DFT results

When a neutral F vacancy (site 2 of 3) in CrOF3 (P41) (40-atom cell) is calculated with r²SCAN, the total magnetic moment per cell is 9 Bohr magnetons.
When the (0 0 1) surface plane of Hf3Ti2N5 (No. 139) (11.0 Å thick film) is calculated with PBEsol, the N(E) within ~0.2 eV of E_F is 0.433 states/eV per atom.
We ran BLYP+D3(BJ) on Sr3Sn2GeF18 (No. 155) (remark: doubtful: it includes the strain energy of another functional's geometry) and found that its formation energy is -3.10 eV/atom.
When the (0 0 1) surface plane of Ir6NiGa5 (No. 71) (12.7 Å thick film) is calculated with r²SCAN (remark: doubtful), the surface energy is 1.48 J/m².
We ran r²SCAN on SrCaSe2S2 (No. 30) and found that its direction-averaged hole mass m_h (harmonic mean) is 0.478 m_0, its G_H is 31.24 GPa, its VRH-averaged elastic modulus E is 77.99 GPa, its energy relative to the composition-weighted average of SrCaSe4 and SrCaS4 in their P4/nbm forms is 16.71 meV per atom, its Voigt-Reuss-Hill Poisson ratio ν_VRH is 0.248 and its longitudinal acoustic velocity (polycrystalline average) is 4.845 km/s.
We ran r²SCAN on substitutional Ge on the As site (GeAs) in Co2AsO4Cl (No. 11) (1 of 4 replaced) and found that its substitution energy is -0.31 eV.
When the (1 0 0) surface plane of Ta3Mo8 (No. 12) (11.3 Å thick film) is calculated with r2SCAN+rVV10, the electron work function is 3.76 eV.
We ran TM on H substituting for O in Ni2SiO4 (Fd-3m) (12.5% H) and found that its total magnetic moment per cell is 7 Bohr magnetons and its largest atomic spin magnetic moment is 1.652 Bohr magnetons.
We ran r2SCAN+D3(BJ) on substitutional Be on the Mg site (BeMg) in rocksaline MgMoN2 (1 of 8 replaced) and found that its substitution energy is 1.67 eV.
We ran r²SCAN on FeCoNi3 (No. 8) and found that its total magnetic moment per atom is 1.38 μB/atom.
We ran r²SCAN on neutral interstitial Li (Li_i) in CsMnCrF6 (No. 149) (supercell size: 27 atoms) and found that its largest atomic shift in the host crystal is 0.285 Å.
When ZnPb3S4 (No. 221) is calculated with PBEsol, the atomic volume is 23.5 Å³ per atom.
When a (101) film of Mg3Zr4 (parent-cubic {771} orientation, thickness of about 9 Å, with replacement of the outermost magnesium by lithium) is calculated with PBEsol, the electron work function is 3.38 eV.
We ran HSE06 on the (1 1 0) surface plane of CaLa3Pt2 (No. 26) (13.0 Å thick film) (remark: doubtful: it includes the strain energy of another functional's geometry) and found that its surface energy is 0.77 J/m².
We ran r²SCAN on vacancy-ordered double perovskite Rb2SnCl6 (Fm-3m) and found that its direction-averaged optical dielectric constant is 2.737, its n_avg (long-wavelength limit, mean over directions) is 1.655 and its n_e − n_o is 0.000. As measured, Rb2SnCl6 (Fm-3m) has a refractive index of 1.658 (at 589 nm).
We ran HSE06 on neutral antisite Cr on the Hf sublattice (CrHf) in HfCrAl6 (No. 123) (32-atom cell, chemical potentials of the pure elements) (remark: doubtful: it includes the strain energy of another functional's geometry) and found that its E_f is 1.90 eV.